Calculated properties

We ran RPBE//r²SCAN+rVV10 on the reaction Mg(C2H5)* + F* → Mg vacancy + MgF(C2H5)(g) at a top Mg atom (originally bonded to 5 F) on MgF2(110) (1.58 nm² cell) (remark: not checked against measurements) and found that its energy cost of releasing the etch product from the surface into the gas phase is 2.57 eV.

When the reaction Al(PEt3)* + 3 F* → Al vacancy + AlF3(PEt3)(g) at a top Al atom (originally bonded to 6 F) on six-coordinate site of α-AlF3(01-12) (1.92 nm² cell) is calculated with rev-vdW-DF2//r²SCAN+rVV10 (remark: not checked against measurements; a state may be metastable), the energy cost of releasing the etch product from the surface into the gas phase is 4.93 eV.

When the reaction Zr(HCOO)3* + F* → ZrF(HCOO)3(g) at the added Zr atom (originally bonded to 6 F) on β-ZrF4(100) with one extra ZrF4 unit (1.54 nm² cell) is calculated with r²SCAN+rVV10 (remark: not checked against measurements), the energy cost of releasing the etch product from the surface into the gas phase is 3.54 eV.

When the reaction Hf(CF3COO)2* + 2 F* → Hf vacancy + HfF2(CF3COO)2(g) at a top Hf atom (originally bonded to 6 F; already out on the surface, 6.3 Å from its lattice site) on m-HfO2(-111) fluorinated to 18.3 F per nm² (in a rebuilt form of the surface, 1.31 nm² cell) is calculated with r²SCAN+rVV10 (remark: not checked against measurements; the surface has many rebuilt forms, and lower ones may exist; the surface is metastable, as it has a lower form), the energy cost of releasing the etch product from the surface into the gas phase is 3.78 eV.

We ran ωB97M-V//r²SCAN+rVV10 on the reaction Cu(NH3)* + Br* → Cu vacancy + CuBr(NH3)(g) at a top Cu atom (originally bonded to 3 Br) on CuBr (110) (1.78 nm² cell) (remark: not checked against measurements; the whole slab distorted, so it may not be the real surface) and found that its energy cost of releasing the etch product from the surface into the gas phase is 1.95 eV.

We ran RPBE//r²SCAN+rVV10 on the reaction FeCl3* → Fe vacancy + FeCl3(g) at a top Fe atom (originally bonded to 5 F) on FeF3(01-12) at its fivefold site (1.33 nm² cell) (remark: not checked against measurements; a state may be metastable) and found that its energy cost of releasing the etch product from the surface into the gas phase is 0.63 eV.

We ran rev-vdW-DF2//r²SCAN+rVV10 on the reaction GaH2* + F* → Ga vacancy + GaH2F(g) at a top Ga atom (originally bonded to 5 F) on GaF3(01-12) (5-fold-coordinated site) (2.01 nm² cell) (remark: not checked against measurements; a state may be metastable) and found that its energy cost of releasing the etch product from the surface into the gas phase is 2.39 eV.

When the reaction Ti(Me2amd)* + 3 F* → Ti vacancy + TiF3(Me2amd)(g) (Me2amd = N,N'-dimethylacetamidinate) at a top Ti atom (originally bonded to 4 O and 2 F) on anatase TiO2(101) after fluorination to 10.3 F nm⁻² (1.16 nm² cell) is calculated with HSE06-D3(BJ)//r²SCAN+rVV10 (remark: not checked against measurements), the energy cost of releasing the etch product from the surface into the gas phase is 3.75 eV.

When the reaction Si(tfac)4* + 4 H* (on O) → Si vacancy holding 4 H + Si(tfac)4(g) (tfac = trifluoroacetylacetonate) at a top Si atom (originally bonded to 4 O) on amorphous SiO2 containing 1.4 free OH per nm² (1.45 nm² cell) is calculated with RPBE//r²SCAN+rVV10 (remark: not checked against measurements; a state may be metastable; another Si also takes a fifth neighbour, which the equation doesn't show; crowded by its periodic images; one patch of a glass that a learned potential made; the site is in a strained three-membered ring; the surface is metastable, as it has a lower form), the energy cost of releasing the etch product from the surface into the gas phase is 0.14 eV.

We ran ωB97M-V//r²SCAN+rVV10 on the reaction Zn(py)2* + 2 Cl* → Zn vacancy + ZnCl2(py)2(g) (py = pyridine) at a top Zn atom (originally bonded to 4 Cl) on ZnCl2(100) (δ polymorph) (1.82 nm² cell) (remark: not checked against measurements) and found that its energy cost of releasing the etch product from the surface into the gas phase is 2.32 eV.

When the reaction Zn(acnac)* + F* → Zn vacancy + ZnF(acnac)(g) (acnac = 4-iminopent-2-en-2-olate) at a top Zn atom (originally bonded to 5 F) on ZnF2(110) (1.65 nm² cell) is calculated with ωB97M-V//r²SCAN+rVV10 (remark: not checked against measurements), the energy cost of releasing the etch product from the surface into the gas phase is 3.89 eV.

When the reaction YCl2* + F* → YFCl2(g) at the added Y atom (originally bonded to 6 F) on YF3(010) with one added YF3 unit (1.66 nm² cell) is calculated with rev-vdW-DF2//r²SCAN+rVV10 (remark: not checked against measurements), the energy cost of releasing the etch product from the surface into the gas phase is 2.70 eV.